{"compound": "Ga₆In₂N₇As", "space_group": "#156", "system": "neutral vacant nitrogen site (site 4 of 7), 48-atom cell, μi = μi(pure element)", "method": "PBEsol", "defect formation energy [eV]": 2.86}
{"compound": "In₆P₂As₃Sb", "space_group": "#115", "system": "neutral vacant indium site (site 2 of 3), 24-atom cell, μi = μi(pure element)", "method": "HSE06", "remark": "doubtful: it includes the strain energy of another functional's geometry", "defect formation energy [eV]": 2.80}
{"compound": "MoNbS₂Se₂", "space_group": "#2", "system": "neutral vacant niobium site, 24-atom cell, μi = μi(pure element)", "method": "optB88-vdW", "remark": "doubtful: it includes the strain energy of another functional's geometry", "defect formation energy [eV]": 5.28}
{"compound": "Pd₃NaSi₂", "space_group": "#44", "system": "neutral vacant silicon site (site 2 of 2), 36-atom cell, μi = μi(pure element)", "method": "HSE06", "remark": "doubtful: it includes the strain energy of another functional's geometry", "defect formation energy [eV]": 2.30}
{"compound": "Be12Au", "space_group": "I4/mmm", "system": "neutral H interstitial, 52-atom cell, Au-rich", "method": "HSE06", "remark": "doubtful: it includes the strain energy of another functional's geometry", "defect formation energy [eV]": 1.30}
{"compound": "Ba4ScNb3O12", "space_group": "Im-3m", "system": "neutral Ba vacancy, 40-atom cell, from the pure elements", "method": "HSE06", "remark": "doubtful: it includes the strain energy of another functional's geometry", "defect formation energy [eV]": 2.67}
{"compound": "Al₂NiIr₂MnZr₂", "space_group": "#115", "system": "neutral vacant iridium site (site 2 of 2), 32-atom cell, μi = μi(pure element)", "method": "PBEsol", "defect formation energy [eV]": 2.09}
{"compound": "Al₃Ga₂N₅", "space_group": "#160", "system": "neutral vacant gallium site (site 1 of 2), 40-atom cell, μi = μi(pure element)", "method": "N12", "remark": "doubtful: it includes the strain energy of another functional's geometry", "defect formation energy [eV]": 6.87}
{"compound": "Zn₇MgS₄Se₄", "space_group": "#156", "system": "neutral vacant sulfur site (site 3 of 4), 48-atom cell, μi = μi(pure element)", "method": "HSE06", "remark": "doubtful: it includes the strain energy of another functional's geometry", "defect formation energy [eV]": 3.96}
{"compound": "Ag₂CaGeSi", "space_group": "#107", "system": "neutral silicon-on-germanium antisite, 25-atom cell, μi = μi(pure element)", "method": "r2SCAN+SOC", "defect formation energy [eV]": 0.06}
{"compound": "MoTa₇", "space_group": "#47", "system": "neutral vacant tantalum site (site 4 of 5), 32-atom cell, Mo-rich growth conditions", "method": "r2SCAN+D3(BJ)-ATM", "defect formation energy [eV]": 3.80}
{"compound": "Ga₂Pt₂CaBa", "space_group": "#164", "system": "neutral calcium-on-gallium antisite, 24-atom cell, μi = μi(pure element)", "method": "OFR2", "remark": "doubtful: it includes the strain energy of another functional's geometry", "defect formation energy [eV]": 0.89}
{"compound": "Al₄Cu₅Co", "space_group": "#12", "system": "neutral vacant copper site (next to 6 Al and 4 Cu), 30-atom cell, μi = μi(pure element)", "method": "WC", "remark": "doubtful: it includes the strain energy of another functional's geometry", "defect formation energy [eV]": 1.14}
{"compound": "SnCd₂Pb₂Se₅", "space_group": "#12", "system": "neutral hydrogen interstitial defect, 30-atom cell, μi = μi(pure element)", "method": "r2SCAN+rVV10", "defect formation energy [eV]": 1.52}
{"compound": "Sc2Ga3Al3N8", "space_group": "Pm", "system": "neutral Al-on-Ga antisite (site 1 of 3), 32-atom cell, from the pure elements", "method": "r2SCAN", "defect formation energy [eV]": -1.89}
{"compound": "Cu₂Pt₅Nb", "space_group": "#12", "system": "neutral niobium-on-platinum antisite (next to 4 Nb and 8 Pt), 32-atom cell, μi = μi(pure element)", "method": "MACE-MPA-0 (machine-learned potential)", "defect formation energy [eV]": -0.19}